First-principles data

| Compound | Space group | System | Method | Result |
|---|---|---|---|---|
| NbMoRuCo | Pmmm | - | DFT (PBEsol) | longest distance from Co to its first shell of neighbours 2.749 Å |
| IrCoNi2Si4 | Pm, #6 | ε_biax = +1.2% in the (001) plane | DFT (PBEsol) | longest distance from Co to its first shell of neighbours 2.753 Å; strain normal to the (001) plane -1.186 % |
| Fe3CoB4 | Pm, #6 | uniaxial strain ε = +3% along [010] | DFT (PBE) | longest distance from Co to its first shell of neighbours 2.146 Å; mean transverse strain -1.128 % |
| W2CoNi | Pmmm | +0.75% biaxial strain in the (001) plane | DFT (PBE) | longest distance from Co to its first shell of neighbours 2.690 Å; strain normal to the (001) plane -0.447 % |
| CoPd | Cmmm, #65 | uniaxial strain ε = +2% along [001] | DFT (PBEsol) | longest distance from Co to its first shell of neighbours 2.630 Å; mean transverse strain -0.749 % |
| FeCoMnNi | Pmmm | -1% uniaxial strain along [100] | DFT (PBEsol) | longest distance from Co to its first shell of neighbours 2.459 Å; mean transverse strain 0.355 % |
| RhCo7 | C2/m, #12 | uniaxial strain ε = -1% along [001] | DFT (PBEsol) | longest distance from Co to its first shell of neighbours 2.593 Å; mean transverse strain 0.298 % |
| FeCoNi | Imm2, #44 | uniaxial strain ε = +1.5% along [010] | DFT (LDA) | longest distance from Co to its first shell of neighbours 2.452 Å; mean transverse strain -0.493 % |
| SrCo2O3 | Cmmm, #65 | ε_biax = -1.6% in the (010) plane | DFT (PBE) | longest distance from Co to its first shell of neighbours 1.893 Å; strain normal to the (010) plane 1.140 % |
| RhCo3 | Pmm2, #25 | uniaxial strain ε = +1.5% along [001] | DFT (PBE) | longest distance from Co to its first shell of neighbours 2.674 Å; mean transverse strain -0.426 % |
| Ir5Co3Al8 | Amm2, #38 | ε_biax = +1% in the (100) plane | DFT (LDA) | longest distance from Co to its first shell of neighbours 2.976 Å; strain normal to the (100) plane -0.883 % |
| Mo2Ru3Co | Cm | +2.4% uniaxial strain along [010] | DFT (PBE) | longest distance from Co to its first shell of neighbours 2.810 Å; mean transverse strain -0.714 % |